Relaxed structures from a DFT study of the gas-phase protolysis RuCp2 + CH3SH → Ru(CH3S)Cp + CpH

They can include metastable forms and fragments. Learned potentials proposed many of the starting structures.

A free molecule (6 C, 8 H, 1 Ru and 1 S atoms, singlet), relaxed in ωB97X-D3(BJ):
16
pbc="F F F"
Ru 0.028 0.42 0.126
C -0.073 2.499 -1.155
H -1.014 2.959 -1.485
H -0.158 1.405 -1.526
H 0.775 2.902 -1.722
S 0.166 2.575 0.633
C 0.883 -1.052 1.357
H 1.652 -0.85 2.101
C -0.53 -1.004 1.567
H -1.035 -0.759 2.5
C -1.172 -1.329 0.317
H -2.247 -1.371 0.142
C -0.155 -1.604 -0.646
H -0.319 -1.864 -1.691
C 1.113 -1.409 -0.022
H 2.086 -1.52 -0.5

The products' complex (11 C, 14 H, 1 Ru and 1 S atoms, singlet), relaxed in ωB97X-D3(BJ):
27
pbc="F F F"
Ru 0.298 0.247 0.155
C -1.601 0.382 -0.948
H -2.502 -0.184 -0.706
C -1.271 1.601 -0.295
H -1.811 2.076 0.523
C -0.042 2.069 -0.886
H 0.517 2.954 -0.584
C 0.32 1.117 -1.874
H 1.223 1.202 -2.482
C -0.947 0.4 -2.323
H -1.526 0.987 -3.064
C 0.08 -0.282 2.313
H -0.831 -0.677 2.76
C 0.433 1.1 2.173
H -0.164 1.947 2.509
C 1.725 1.18 1.56
H 2.268 2.096 1.331
C 2.159 -0.141 1.275
H 3.092 -0.435 0.799
C 1.135 -1.038 1.748
H 1.167 -2.121 1.661
C -0.695 -2.844 -0.542
H -0.764 -2.935 0.554
H -1.662 -2.476 -0.918
H -0.521 -3.848 -0.96
S 0.667 -1.779 -1.054
H -0.748 -0.599 -2.725
